Simulation summary

cubic CsBr (100) grown on hexagonal InGaO3 (11-20) by r2SCAN+rVV10 with HSE06 band edges -> valence band offset of CsBr with respect to InGaO3 -0.596 eV, conduction band offset of CsBr with respect to InGaO3 1.67 eV
I-42d CuGaSe2(101) on Pm-3m BaSnO3(110) by r2SCAN+rVV10 with HSE06 band edges -> valence band offset of CuGaSe2 with respect to BaSnO3 2.48 eV, conduction band offset of CuGaSe2 with respect to BaSnO3 1.26 eV
monoclinic MgWO4 (010) grown on tetragonal SnO2 (100) by r2SCAN+rVV10 with HSE06 band edges -> valence band offset of MgWO4 with respect to SnO2 0.434 eV, conduction band offset of MgWO4 with respect to SnO2 2.39 eV
tetragonal Zn3P2 (100) grown on tetragonal HgCdTe2 (100) [zincblende (110)] by r2SCAN+rVV10 with HSE06 band edges -> valence band offset of Zn3P2 with respect to HgCdTe2 0.351 eV, conduction band offset of Zn3P2 with respect to HgCdTe2 1.09 eV
tetragonal BaTiO3 (110) grown on monoclinic LaTaO4 (100) by r2SCAN+rVV10 with HSE06 band edges -> valence band offset of BaTiO3 with respect to LaTaO4 0.358 eV, conduction band offset of BaTiO3 with respect to LaTaO4 -1.36 eV
Fm-3m SrO(100) on I4/mmm Ba4Sb2O(001) by r2SCAN+rVV10 with HSE06 band edges -> valence band offset of SrO with respect to Ba4Sb2O -2.64 eV, conduction band offset of SrO with respect to Ba4Sb2O 1.17 eV
Fm-3m SnTe(100) on Fm-3m KBr(100) by r2SCAN+rVV10 with HSE06 band edges -> valence band offset of SnTe with respect to KBr 3.22 eV, conduction band offset of SnTe with respect to KBr -2.04 eV
cubic Si (100) grown on cubic CsAu (100) by r2SCAN+rVV10 with HSE06 band edges -> valence band offset of Si with respect to CsAu 0.417 eV, conduction band offset of Si with respect to CsAu 0.463 eV
tetragonal Cu2CdSiTe4 (110) grown on cubic BAs (110) by r2SCAN+rVV10 with HSE06 band edges -> valence band offset of Cu2CdSiTe4 with respect to BAs 0.0888 eV, conduction band offset of Cu2CdSiTe4 with respect to BAs -0.526 eV
cubic ZnTe (110) grown on cubic ZrO2 (110) by r2SCAN+rVV10 with HSE06 band edges -> valence band offset of ZnTe with respect to ZrO2 2.58 eV, conduction band offset of ZnTe with respect to ZrO2 -0.383 eV
trigonal ZrS2 (0001) grown on tetragonal Cu2HgSiTe4 (001) by r2SCAN+rVV10 with HSE06 band edges -> valence band offset of ZrS2 with respect to Cu2HgSiTe4 -1.06 eV, conduction band offset of ZrS2 with respect to Cu2HgSiTe4 -0.0848 eV
cubic ZnSe (110) grown on cubic Cs2PtCl6 (110) by r2SCAN+rVV10 with HSE06 band edges -> valence band offset of ZnSe with respect to Cs2PtCl6 1.61 eV, conduction band offset of ZnSe with respect to Cs2PtCl6 0.793 eV
orthorhombic Ba2ZnAs2 (010) grown on tetragonal MnF2 (110) by r2SCAN+rVV10 with HSE06 band edges -> valence band offset of Ba2ZnAs2 with respect to MnF2 3.27 eV, conduction band offset of Ba2ZnAs2 with respect to MnF2 -0.431 eV
cubic CeO2 (111) grown on hexagonal Si3N4 (0001) by r2SCAN+rVV10 with HSE06 band edges -> valence band offset of CeO2 with respect to Si3N4 -1.99 eV, conduction band offset of CeO2 with respect to Si3N4 -4.30 eV
rhombohedral Bi2Se3 (0001) grown on tetragonal KN3 (100) by r2SCAN+rVV10 with HSE06 band edges -> valence band offset of Bi2Se3 with respect to KN3 0.482 eV, conduction band offset of Bi2Se3 with respect to KN3 -4.82 eV
Pnma BeAl2O4(010) on P63mc BeO(11-20), fit 2 by r2SCAN+rVV10 with HSE06 band edges -> valence band offset of BeAl2O4 with respect to BeO -0.609 eV, conduction band offset of BeAl2O4 with respect to BeO -1.80 eV
R-3m CdCl2(0001) on F-43m GaAs(111)A, fit 2 by r2SCAN+rVV10 with HSE06 band edges -> valence band offset of CdCl2 with respect to GaAs -4.26 eV, conduction band offset of CdCl2 with respect to GaAs -0.707 eV
hexagonal WS2 (0001) grown on tetragonal CuBSe2 (101) by r2SCAN+rVV10 with HSE06 band edges -> valence band offset of WS2 with respect to CuBSe2 -0.475 eV, conduction band offset of WS2 with respect to CuBSe2 -1.32 eV
cubic SnTe (100) grown on orthorhombic GeAsSe (001) by r2SCAN+rVV10 with HSE06 band edges -> valence band offset of SnTe with respect to GeAsSe 1.85 eV, conduction band offset of SnTe with respect to GeAsSe -0.175 eV
orthorhombic ZnGeN2 (120) grown on monoclinic BiVO4 (11-1) by r2SCAN+rVV10 with HSE06 band edges -> valence band offset of ZnGeN2 with respect to BiVO4 0.572 eV, conduction band offset of ZnGeN2 with respect to BiVO4 0.698 eV
rhombohedral KLaS2 (0001) grown on rhombohedral YOF (0001) by r2SCAN+rVV10 with HSE06 band edges -> valence band offset of KLaS2 with respect to YOF 3.87 eV, conduction band offset of KLaS2 with respect to YOF 0.658 eV
C-type Lu2O3 (110) grown on sulvanite-type Cu3TaTe4 (110) by r2SCAN+rVV10 with HSE06 band edges -> valence band offset of Lu2O3 with respect to Cu3TaTe4 -2.12 eV, conduction band offset of Lu2O3 with respect to Cu3TaTe4 1.97 eV
Cmcm DyCl3(010) on Fd-3m Si(110) by r2SCAN+rVV10 with HSE06 band edges (remark: 4f levels left out) -> valence band offset of DyCl3 with respect to Si -3.14 eV, conduction band offset of DyCl3 with respect to Si 0.529 eV
cubic CsPbBr3 (100) grown on triclinic Nb2Se9 (001) by r2SCAN+rVV10 with HSE06 band edges -> valence band offset of CsPbBr3 with respect to Nb2Se9 0.934 eV, conduction band offset of CsPbBr3 with respect to Nb2Se9 0.468 eV